Calculated properties

Q: What does PBEsol give for corundum V$_2$O$_3$ ((10$\bar{1}$0) biaxial strain, ε = -3%)?
A: The net magnetization is 0.4 μ_B/atom.

Q: What does PBEsol give for ErCsS$_2$ (R$\bar{3}$m) ((0001) biaxial strain, ε = +2.4%)?
A: The net magnetization is 0.8 μ_B/atom.

In the lab, unstrained SnCo2Sc (Fm-3m) shows a saturation moment per atom of 0.255 μB (at 4.2 or 5 K).
Q: What does LDA give for full-Heusler SnCo$_2$Sc ((001) biaxial strain, ε = +1.5%)?
A: The net magnetization is 0.3 μ_B/atom.

In experiments on unstrained Mn3Ge (D0_22, I4/mmm), the saturation moment per atom is 0.23 μB (298 K, composition Mn3.4Ge).
Task: estimate the r²SCAN result for L12 Mn3Ge (Pm-3m) (-2% biaxial strain in the (001) plane).
Answer: net magnetization 2.3 μ_B/atom

Q: What does rev-vdW-DF2 give for PtNi$_3$Fe$_2$ (P4/mmm)?
A: The net magnetization is 1.2 μ_B/atom.

Q: What does r²SCAN give for Pt$_5$PdCo$_2$ (I4/mmm) (uniaxially strained by -1.2% along [001])?
A: The net magnetization is 0.8 μ_B/atom.

Task: estimate the TASK result for FeNaO$_6$I (P312).
Answer: net magnetization 0.4 μ_B/atom

Q: What does HSE06 give for GaCo$_2$Sc$_3$ (P4/mmm) (uniaxially strained by -2.4% along [001])?
A: The net magnetization is 0.2 μ_B/atom.

Q: What does LDA give for SnAg$_4$Co (C2/m)?
A: The net magnetization is 0.2 μ_B/atom.

Q: What does HSE06 give for PdPt$_4$Cr (Pmmm)?
A: The net magnetization is 0.3 μ_B/atom.

Q: What does BEEF-vdW give for GaFe$_3$Sb$_2$ (P6/mmm)?
A: The net magnetization is 0.0 μ_B/atom.

Q: What does AM05 give for Fe$_2$Mn$_4$GeSi (P$\bar{4}$m2) (pressurized to 8 GPa) (remark: doubtful)?
A: The net magnetization is 0.5 μ_B/atom.

Q: What does AM05+U give for MnTe (Cmc2$_1$) ((100) biaxial strain, ε = +1.2%)?
A: The net magnetization is 0.0 μ_B/atom.

When Co2LaP2 (tetragonal, I4/mmm) at ambient pressure is measured, the saturation moment per atom is 0.156 μB (magnetic measurement).
Q: What does vdW-DF2 give for ThCr2Si2-type Co$_2$LaP$_2$ (I4/mmm) (pressurized to 6 GPa)?
A: The net magnetization is 0.2 μ_B/atom.

Q: What does PBEsol give for Co$_8$Pd (I4/mmm) ((001) biaxial strain, ε = +3%)?
A: The net magnetization is 1.5 μ_B/atom.

Q: What does r²SCAN give for Cu$_3$Co$_4$Ti (I4/mmm) (in the unit cell of TiCo$_4$Al$_3$) (remark: doubtful)?
A: The net magnetization is 0.6 μ_B/atom.

Q: What does PBEsol give for Mn3Si (P63/mmc) (remark: not the ground state)?
A: The net magnetization is 1.0 μ_B/atom.

Q: What does PBEsol give for Mn$_4$HgS$_2$Te$_3$ (R3m) (in the unit cell of HgZn$_4$S$_2$Te$_3$)?
A: The net magnetization is 1.8 μ_B/atom.

Q: What does HSE06 give for ZnMnLa$_6$N$_2$ (I4/mmm) ((110) biaxial strain, ε = +1.2%)?
A: The net magnetization is 0.2 μ_B/atom.

Q: What does mBJ give for MoSrF$_6$ (P312) ((11$\bar{2}$0) biaxial strain, ε = +1.6%)?
A: The net magnetization is 0.2 μ_B/atom.

Task: estimate the HISS result for rhombohedral NiF$_3$ (R$\bar{3}$c).
Answer: net magnetization 0.2 μ_B/atom

Measurements on unstrained GaMnGe (Cu2Sb type, P4/nmm) find a saturation moment per atom of 0.553 μB.
Task: estimate the rVV10 result for GaMnGe (P4/nmm) ((100) biaxial strain, ε = -2.4%).
Answer: net magnetization 0.6 μ_B/atom

Task: estimate the PBEsol result for NiPd$_5$ (P4/mmm).
Answer: net magnetization 0.4 μ_B/atom

Q: What does PBEsol give for Ga$_2$Ti$_2$La (I4/mmm) (in the unit cell of LaSc$_2$Ga$_2$)?
A: The net magnetization is 0.4 μ_B/atom.

Q: What does r2SCAN+rVV10 give for MgNiCoMn (F$\bar{4}$3m)?
A: The net magnetization is 1.2 μ_B/atom.

Task: estimate the PBEsol+SOC result for MnLiSb (P4/nmm) (remark: not the ground state).
Answer: net magnetization 1.3 μ_B/atom

Task: estimate the r2SCAN+rVV10 result for TlMnF6 (R-3).
Answer: net magnetization 0.5 μ_B/atom

Task: estimate the PBEsol+SOC result for Cu$_2$EuSrAs$_2$ (P$\bar{3}$m1) (in the unit cell of SrCaCu$_2$As$_2$).
Answer: net magnetization 1.2 μ_B/atom

Q: What does HSE06 give for Bi$_2$Mn$_2$Sr (I4/mmm) (pressurized to 0.5 GPa)?
A: The net magnetization is 0.0 μ_B/atom.

Task: estimate the rVV10 result for CoYSi$_2$ (Cmcm) (in the unit cell of LaCoSi$_2$).
Answer: net magnetization 0.1 μ_B/atom

Task: estimate the HSE06 result for Ca2CoNi2 (C2/m) (remark: not the ground state).
Answer: net magnetization 0.0 μ_B/atom

Q: What does r²SCAN give for MnAgO$_2$ (C2/m) ((100) biaxial strain, ε = +1%) (remark: not the ground state)?
A: The net magnetization is 1.0 μ_B/atom.